{"formula": "MgTi₂Rh₃", "sg": "P4/mmm", "case": "nickel substitutional on rhodium (next to 4 Mg, 6 Rh and 4 Ti), sublattice concentration 1/12", "xc": "DFT-PBEsol", "electronic density of states near the Fermi level (within about 0.4 eV) [states/eV per atom]": 0.818}
{"formula": "tetragonal Cr₂B", "case": "(100) surface plane, slab thickness = 7.6 Å", "xc": "DFT-PBEsol", "WF [eV]": 3.94, "experiment": "Cr2B (phase not stated): work function = 2.58 eV (298 K)"}
{"formula": "Rb₂NaRhBr₆", "case": "(101̄0)-oriented film, around 13 Å in thickness, indices relative to the ordered structure's axes, outermost Rb exchanged for Tl", "xc": "DFT-PBEsol", "electron affinity [eV]": 4.36}
{"formula": "CdZn₂SeTe₂", "sg": "C222", "case": "arsenic substitutional on selenium, sublattice concentration 1/4", "xc": "DFT-PBEsol", "electronic density of states near the Fermi level (within about 0.4 eV) [states/eV per atom]": 0.212}
{"formula": "Tl₂MnCl₂Br₄", "sg": "I4/mmm", "case": "(101) surface plane, slab thickness = 5.7 Å", "xc": "DFT-PBEsol", "total magnetic moment per atom [μ_B/atom]": 0.33}
{"formula": "L12 TaCo₃", "sg": "Pm3̄m", "case": "bismuth substitutional on tantalum, sublattice concentration 1/8", "xc": "DFT-r2SCAN", "electronic density of states near the Fermi level (within about 0.4 eV) [states/eV per atom]": 0.855}
{"formula": "PdTeI2", "sg": "P21/m", "xc": "HSE06+D3(BJ)", "remark": "doubtful: it includes the strain energy of another functional's geometry", "formation energy [eV atom⁻¹]": -0.51}
{"formula": "V₂Rh₃", "sg": "Immm", "case": "(010) surface plane, slab thickness = 7.1 Å", "xc": "DFT-r2SCAN", "electronic density of states near the Fermi level (within about 0.2 eV) [states/eV per atom]": 1.074}